| formula | space group | case | method | remark | result |
|---|---|---|---|---|---|
| hexagonal CoNi2InSb (11-20) surface | P-6m2 | 8.2 Å film | SCAN+rVV10 | - | density of states within about 0.2 eV of the Fermi level 0.560 states/eV per atom; spin polarisation near the Fermi level -8.68 %; largest spin moment on one atom 1.666 μB |
| LaGa4Al | Cmcm | (110) surface, 8.6 Å film | r2SCAN | doubtful | density of states within about 0.2 eV of the Fermi level 0.245 states/eV per atom |
| monoclinic In6P2As3Sb (110) surface | P2/m | 6.9 Å film | rMS-RPBEl | - | density of states within about 0.2 eV of the Fermi level 0.317 states/eV per atom |
| tetragonal Gd2Pd2In | P4/mbm | - | HSE06 | - | density of states within about 0.2 eV of the Fermi level 0.494 states/eV per atom; spin polarisation near the Fermi level 18.31 %; largest spin moment on one atom 7.128 μB |
| orthorhombic V5Cu (010) surface | Cmmm | 6.0 Å film | r2SCAN+rVV10 | - | density of states within about 0.2 eV of the Fermi level 1.827 states/eV per atom |
| cubic Mg2AuAg (110) surface | Fm-3m | 9.2 Å film | LDA | - | density of states within about 0.2 eV of the Fermi level 0.366 states/eV per atom |
| tetragonal MnNi2Al3 | P4/mmm | - | PBEsol+SOC | - | density of states within about 0.2 eV of the Fermi level 0.437 states/eV per atom; largest spin moment on one atom 2.062 μB; largest orbital moment on one atom, in size 0.023 μB |
| YCo2AlC | Cmcm | (100) surface, 5.7 Å film | HSE06 | - | density of states within about 0.2 eV of the Fermi level 0.420 states/eV per atom |
| hexagonal AuIn (10-10) surface | P63/mmc | 3.7 Å film | PBEsol | doubtful | density of states within about 0.2 eV of the Fermi level 0.448 states/eV per atom |
| hexagonal La3RhAg2In3 (10-10) surface | P-62m | 6.5 Å film | HSE06 | doubtful | density of states within about 0.2 eV of the Fermi level 0.658 states/eV per atom |
| tetragonal Y3ScIn4 (110) surface | P4/mmm | 7.7 Å film | AM05 | - | density of states within about 0.2 eV of the Fermi level 1.211 states/eV per atom |
| orthorhombic Mg5Rh6Cu (001) surface | Immm | 19.4 Å film | HSE12 | - | density of states within about 0.2 eV of the Fermi level 0.452 states/eV per atom |
| orthorhombic SrZn3 (100) surface | Pmmn | 4.3 Å film | r2SCAN | doubtful | density of states within about 0.2 eV of the Fermi level 0.706 states/eV per atom |
| orthorhombic AgInBi | Immm | - | r2SCAN+SOC | - | density of states within about 0.2 eV of the Fermi level 0.403 states/eV per atom |
| tetragonal HfZr3NbN5 (110) surface | I4mm | 4.5 Å film | r2SCAN+D3(BJ) | - | density of states within about 0.2 eV of the Fermi level 0.465 states/eV per atom |
| monoclinic Zr2CoNi | P21/m | - | HSE12 | - | density of states within about 0.2 eV of the Fermi level 0.609 states/eV per atom |